First-principles data

| compound | case | functional | shortest Ir-C distance to the leaving ligand in the reactant [Å] | longest Ir-C distance to the leaving ligand in the reactant [Å] | total Wiberg-Mayer bond order to the leaving ligand | Bader charge on the leaving ligand in the reactant [e] | electronic dissociation energy to unrelaxed fragments [kJ/mol] |
|---|---|---|---|---|---|---|---|
| gas-phase reaction Ir(EtCp)(chd) → Ir(chd) + EtCp | chd: 1,3-cyclohexadiene | PBE0-D3(BJ) | 2.177 | 2.247 | 1.39 | -0.23 | 580 |